First-principles data

Within HSE06 on r²SCAN+rVV10 geometries, perovskite CaTiO3 with 1 Ti replaced by Sn in a supercell of 8 formula units (zero-stress equilibrium geometry, P1 symmetry) (remark: not checked against measurements) is found to have a calculated E_g of 4.10 eV.
Zr migration by the vacancy mechanism in Zr in P63/mmc (self-diffusion) was studied in PBEsol on r²SCAN geometries (remark: not checked against measurements), where its migration energy in the (001) plane equals 0.49 eV and its upper bound on the migration barrier for three-dimensional diffusion equals 0.60 eV.
the gas-phase oxidative addition IrCp(CO) + H2 → IrH2Cp(CO) was studied in ωB97M-V//ωB97X-D3(BJ) (remark: this method missed its lab check on activation energies; strong spin-orbit coupling is left out), where its ΔH‡(298 K) relative to separated reactants on the triplet surface equals 46.8 kJ/mol.
Within DFT (r2SCAN), yttrium-doped Hf0.5Zr0.5O2 in the polar Pca2_1 phase, Y on 6.25% of cation sites with compensating V_O on 1.56% of O sites ((001) epitaxial film, biaxial strain of +2%, alloy modelled by one Hf15Zr15Y2O63 SQS, spatially uniform switching where the spacer layers turn polar and the polar layers turn into spacers) (remark: the same calculation in r2SCAN+rVV10 missed its lab check; probably an upper bound; real films switch at far lower fields) is found to have an intrinsic coercive field for forward switching, from the steepest slope of the energy path of 24.9 MV/cm and a homogeneous-switching coercive field from the path's steepest slope, backward of 22.2 MV/cm.
gaseous RuF4 (name: ruthenium tetrafluoride) was studied in CCSD(T)//ωB97X-D3(BJ) (remark: not checked against measurements; a large triples correction), where its ionization energy without geometry relaxation equals 12.56 eV.
Within transition-state theory on RPBE//r²SCAN+rVV10, the reaction CH3* + H* → CH4(g) (recombinative desorption) at the two atoms of the upper terrace's last dimer (Ge-CH3 and Ge-H) on Si(001)-(2×1) with SB steps having rebonded edges and H passivation away from the reaction site (4.73 nm² slab cell) (remark: r2SCAN+rVV10 missed its lab check on barriers) is found to have a lg(k/s⁻¹) at 400 °C of -2.4, a lg(k/s⁻¹) at 600 °C of 1.3, a lg(k/s⁻¹) at 800 °C of 3.6 and a lg(k/s⁻¹) at 1000 °C of 5.1.
Within PBEsol on r²SCAN+rVV10 geometries, N in place of O at the 180° domain wall on (11-20) in R3c LiNbO3 (the Y wall, charge -1, defect at (0.875, 0.25, 0.625) of the non-polar parent's rhombohedral cell, one defect per 82 Å² of wall) (remark: not checked against measurements) is found to have an E_b of the pristine domain wall (same wall area) of 0.172 eV.
Within HSE06-D3(BJ)//r²SCAN+rVV10, bis(cyclopentadienyl)dimethylhafnium adsorbed on Cu native-oxide surrogate, Cu2O(100) with 5.6 bridging OH per square nanometer (lateral cell area: 1.43 nm²) (remark: not checked against measurements) is found to have a ΔE_ads for the molecularly adsorbed state (negative = stable) of -1.11 eV.
Within rev-vdW-DF2, CpH adsorbed on Si-terminated NiSi2(111) (remark: this method missed its lab check on binding energies) is found to have a Gibbs adsorption energy within the harmonic approximation at 200 °C and 10 Pa of -0.04 eV, a Gibbs adsorption energy within the harmonic approximation at 300 °C and 10 Pa of 0.24 eV and a Gibbs adsorption energy within the harmonic approximation at 400 °C and 10 Pa of 0.52 eV.
Within DFT (r2SCAN), an In atom (bonded to 5 O at 2.05 to 2.20 Å) in amorphous InGaZnO4 of low density (4.75 g/cm³) (defect-free, quenched sample 5) (remark: such values missed their lab check, which had only other elements; a learned potential made the glass) is found to have a quadrupole coupling constant C_Q of ¹¹⁵In of 225 MHz and an asymmetry parameter η of the electric field gradient tensor of 0.61.
A Cl atom (bonded to Al, and to Ir of the surface) of intact adsorbed AlMe2Cl on bare Ir(111) surface (θ = 0.98 nm⁻²) was studied in r²SCAN ΔSCF on r²SCAN+rVV10 geometries (remark: not checked against measurements; partly dissociated, with a bond stretched by over 18%), where its core-level Cl 2p3/2 binding-energy shift (relative to Cl bonded to Al in gaseous AlMe2Cl, after adding the adsorbate-free surface's work function) equals -1.32 eV, its initial-state part of the Cl 2p3/2 shift (relative to Cl bonded to Al in gaseous AlMe2Cl, after adding the adsorbate-free surface's work function) equals 1.71 eV and its final-state (screening) part of the Cl 2p3/2 shift (relative to Cl bonded to Al in gaseous AlMe2Cl, after adding the adsorbate-free surface's work function) equals -3.03 eV.
gaseous WO2(NH2)2 (name: diamidodioxotungsten) was studied in ωB97M-V without VV10//ωB97X-D3(BJ), where its electric dipole moment equals 4.31 D.